{"compound": "dried amorphous SiO2, with strained, exposed Si and 1.4 free OH per nm²", "system": "MoCl5 adsorbed on a full inhibitor layer of (dimethylamino)trimethylsilane (bound by SiMe3(NMe2) → SiC3H9* + C2H6N*; 0.7 per nm²), 1.45 nm² cell", "method": "r2SCAN+rVV10", "remark": "one patch of a glass that a learned potential made; the slab has a lower form", "shortest chlorine–hydrogen distance, from the molecule to the surface [Å]": 2.48, "z-position of the precursor Mo relative to the top heavy atom of the undisturbed layer [Å]": -0.7, "net Bader charge on the adsorbed molecule [e]": -0.19}
{"compound": "OH-terminated amorphous TiO2 (4.1 OH nm⁻²)", "system": "TiCl4 adsorbed on a full inhibitor layer of acetic acid (bound by AcOH + OH* → C2H3O2* + H2O; 4.1 per nm²), less one molecule per cell,, 1.46 nm² cell", "method": "r2SCAN+rVV10", "remark": "one patch of a glass that a learned potential made", "shortest chlorine–hydrogen distance, from the molecule to the surface [Å]": 2.39, "shortest titanium–oxygen distance, from the molecule to the surface [Å]": 2.15, "z-position of the precursor Ti relative to the top heavy atom of the undisturbed layer [Å]": 1.5, "net Bader charge on the adsorbed molecule [e]": -0.07}